DFT results

We ran r2SCAN on Th8PaNi18Ir27 (P6/mmm) and found that its density is 16.06 g/cm³, its energy above competing phases is 11 meV/atom, its cohesive energy is 6.68 eV/atom and its states at Fermi level is 0.66 per eV per atom.
We ran r2SCAN on TiMn2Rh (Fm-3m) and found that its net moment is 1.47 μB/atom.
As measured, FeTe (P4/nmm) has an ordered moment of 2 μB (for Fe). When FeTe (C2/m) is calculated with r2SCAN+rVV10 (remark: the magnetic order is undecided), the largest atomic moment is 2.92 μB, the magnetisation is 0.71 T and the size of the spin polarisation at Fermi level is 15 %.
We ran PBEsol+DMFT at 600 K, paramagnetic on V2SiO4 (Fd-3m) (double counting: following, bands: pbesol, kelvin: 600) and found that its gap of the paramagnet by DMFT is 2.6 eV, its paramagnet's largest lasting local moment along one axis by DMFT is 2.87 μB and its largest instantaneous local moment along one axis by DMFT is 2.96 μB.
We ran HSE06 on ordered K0.75Li0.25Ge (Pnma) and found that its calculated least direct gap is 1.66 eV and its calculated band gap with spin-orbit coupling is 1.66 eV.
When the (100) surface of Ca3Rh4Sn13 (Pm-3n) is calculated with r2SCAN, the surface energy is 0.76 J/m2.
We ran r2SCANh on Fr3(TeO3)At (P3) and found that its volume is 41.0 Å³/atom.
When SrScCoRuAg (Cmcm) is calculated with r2SCAN (remark: the magnetic order is undecided), the largest atomic moment is 1.87 μB, the magnetisation is 0.17 T, the size of the spin polarisation at Fermi level is 20 % and the lead of parallel spins over the best other order is 1 meV per magnetic atom.